free-standing HfO2 slab (parent phase: polar orthorhombic Pca21, orientation: (001), cation layers: 2), polar axis: c, cell area: 26 Å², H2O uptake: 2 per face per cell, face labels: as-cut polarization
functional: r2SCAN+rVV10
remark: not checked against measurements; the film left that phase as it relaxed, and what it became depends on the search
excess energy per surface area (mean of both faces, relative to the crystal and free H2O at 0 K): -0.187 J/m²
energy relative to the bulk monoclinic (P21/c) phase and free H2O at 0 K: -108.3 meV per cation

slab model of the tetragonal ZrO2 (100) surface (P42/nmc, free-standing, 8 cation layers), clean slab, indexed to a 3.6 × 3.6 × 5.2 Å bulk cell
functional: r2SCAN on r2SCAN+rVV10 geometries
remark: not checked against measurements; the film left that phase as it relaxed, and what it became depends on the search
excess energy per surface area (mean of both faces, relative to the crystal): 1.312 J/m²
energy relative to the bulk monoclinic (P21/c) phase: 462.7 meV per cation
magnitude of the difference between its faces' vacuum levels: 0.00 eV